Simulation summary

[r2SCAN+rVV10] clean AlN(000-1)-2×2 with Al adatoms, reaction AsH3(g) → AsH2* + H* (dissociative adsorption; AsH2 goes to the Al adatom and H to the N rest atom) at an adatom and the nearest rest atom (bare Al and bare N), 1.00 nm² cell: formed As-Al bond length in the final state (FS) = 2.43 Å, formed H-N bond length in the final state (FS) = 1.02 Å